Al2O3 (amorphous, 7.2 surface OH per nm²), C atom (bonded to 2 H, O and C; one of 4 alike) of intact adsorbed Si(OEt)4, at a coverage of 0.45/nm² by HSE06 ΔSCF on r2SCAN+rVV10 geometries (remark: not checked against measurements; one small patch, and a learned potential made the glass; the surface is metastable, as it has a lower form) => C 1s binding energy shift relative to the C bonded to 2 H, O and C in Si(OEt)4 vapor 0.12 eV
pristine p(2×2)-reconstructed Ge(100) with buckled dimers, C atom (bonded to H, 2 C and Hf; one of 5 alike) of intact adsorbed HfCp(NMe2)3, at a coverage of 0.78/nm² by HSE06 ΔSCF on r2SCAN+rVV10 geometries (remark: not checked against measurements; partly dissociated, with a bond stretched by over 18%; less sure, as electrons probably drifted into a level that the hole pulls down) => C 1s binding energy shift relative to C bonded to H, 2 C and Hf in gas-phase HfCp(NMe2)3 0.18 eV